Crystal  Space group  Functional  Result
Y3NiHg2In3  P-62m  r2SCAN  electrons per atom (filled shells, Y 4d) 2.2; band centre from the Fermi level (filled shells, Y 4d) -2.13 eV; electrons per atom (filled shells, Ni 3d) 8.9; band centre from the Fermi level (filled shells, Ni 3d) -1.71 eV; electrons per atom (filled shells, Hg 5d) 9.8; band centre from the Fermi level (filled shells, Hg 5d) -8.03 eV
Co5GaAl4  P4/mmm  r2SCAN  electrons per atom (filled shells, Co 3d) 8.1; band centre from the Fermi level (filled shells, Co 3d) -2.09 eV; electrons per atom (filled shells, Ga 4s) 1.0; band centre from the Fermi level (filled shells, Ga 4s) -7.98 eV; electrons per atom (filled shells, Ga 4p) 2.4; band centre from the Fermi level (filled shells, Ga 4p) -4.76 eV